As substituting for Al at the Al core of a 30° Shockley partial in AlAs (aluminium arsenide) (F-43m) (Burgers vector 1/6⟨112⟩, line along ⟨110⟩, glide plane (111), core structure: glide set, with its core atoms paired along the line, one defect per 16.1 Å of line) was studied in DFT (r2SCAN), where its distance from As to its nearest atom (in the bulk, charge +1) equals 2.55 Å, its Löwdin charge of As (in the bulk, charge +1) equals 0.25 e and its Hirshfeld moment of As (in the bulk, charge +1) equals 0.07 μB.

Within DFT (r2SCAN), As on Se's site at the Zn core of the 30° Shockley partial in ZnSe (F-43m) (Burgers vector 1/6⟨112⟩, line along ⟨110⟩, glide plane (111), core structure: glide set, unreconstructed, one defect per 16.0 Å of line) is found to have a distance from As to its nearest atom (at the core, charge -1) of 2.31 Å, a Löwdin charge of As (at the core, charge -1) of -1.45 e, a distance of its best site from the core's centre (charge -1) of 2.2 Å and an excess Voronoi volume of its best site in the clean core (charge -1) of 3.5 %.